Simulation summary

Task: estimate the GGA-PBEsol result for GaAl4As5 in I-4.
Answer: calculated VBM–CBM gap 1.35 eV

Task: estimate the DFT-LDA result for a neutral F interstitial in LiLa4CuO8 in Cmmm (28-atom cell).
Answer: net spin magnetic moment per cell 0.999 μB and largest on-site spin moment 0.144 μB

Q: What does r2SCAN meta-GGA give for the (100) surface of ScIn2N3 in Cmc21 (10.7 Å film)?
A: The mean nearest-neighbour (NN) spacing is 2.095 Å, the z_max − z_min of the slab's atomic positions is 8.762 Å and the closest atom–atom distance is 2.060 Å.

Task: estimate the GGA-PBE result for the (11-20) facet of In3PAsSb in P3m1 (film thickness 4.3 Å).
Answer: E_vac − E_CBM 3.40 eV

Q: What does HSE06@PBE give for the neutral Mg self-interstitial (Mg_i) in MgZn2S2Se in P3m1 (24 atoms per supercell)?
A: The calculated largest energy gap near the Fermi level is 1.020 eV and the calculated HOMO-LUMO gap is 0.892 eV.

Task: estimate the RPBE result for the (11-20) facet of ordered LiCl0.5I0.5 in R-3m (film thickness 10.0 Å).
Answer: E_vac − E_CBM 1.76 eV

Q: What does rSCAN give for the (100) facet of ordered Hf0.5Ti0.5Si in Pmn21 (film thickness 5.5 Å)?
A: The DOS near E_F (about ±0.2 eV) is 0.454 states/eV per atom.

Task: estimate the PET-MAD-S 1.6 (machine-learned potential) result for a sheet of HfZrNbTe6 in Cm (layer number N = 1) (remark: doubtful: it includes the strain energy of another functional's geometry).
Answer: ΔE_f -0.81 eV/atom